Simulation summary

With ωB97M-V//ωB97X-D3(BJ), we obtain for the gas-phase reaction Al(CH3)3 + SiH(NH2)3 → AlH(CH3)2 + Si(CH3)(NH2)3 (second reactant: a molecular model of a hydride on nitride; surface modeled: silicon nitride) (remark: not checked against measurements; the pair has a much lower bound form, so the molecule may stay on the site instead) an enthalpy change of the reaction at 298 K of -5.0 kJ/mol, a Gibbs free energy change for the reaction at 100 °C and 1 bar of -5.7 kJ/mol, a Gibbs free energy change for the reaction at 200 °C and 1 bar of -6.3 kJ/mol, a Gibbs free energy change for the reaction at 300 °C and 1 bar of -7.0 kJ/mol and a Gibbs free energy change for the reaction at 400 °C and 1 bar of -7.8 kJ/mol.
With CCSD(T)//PBE0-D3(BJ), we obtain for the gas-phase reaction cyclo[CH2CH2CH2CH2CH2CH2] → cyclo[CH2CH2CH2CH2CH2CH] + H a reaction enthalpy ΔrH at T = 298 K of 413.8 kJ/mol.
With r²SCAN-D4//PBE0-D3(BJ), we obtain for the gas-phase reaction AlH2(EtCp) → AlH2 + EtCp (remark: not checked against measurements) a reaction enthalpy ΔrH at T = 298 K of 317.5 kJ/mol.
With optB88-vdW//PBE0-D3(BJ), we obtain for the gas-phase reaction CH3CH2CH2N(CH3)CH3 → HN(CH3)2 + CH3CHCH2 (remark: not checked against measurements) a reaction enthalpy ΔrH at T = 298 K of 72.2 kJ/mol.